Calculated properties

Mn2MgNa2O6 (space group C2/m, monoclinic)
functional: r2SCAN+U shifted to the HSE06 gap
refractive index n for 589 nm light polarised normal to (001): 1.97
refractive index for 589 nm light polarised parallel to the b-axis: 2.24
refractive index at 589 nm for light polarized along a: 2.24

NO2IrF6 (space group Cmmm, orthorhombic)
functional: r2SCAN+rVV10 shifted to the HSE06 gap
refractive index at 589 nm for light polarized along a: 1.76
refractive index for 589 nm light polarised parallel to the b-axis: 2.07
index of refraction along c at a wavelength of 589 nm: 1.79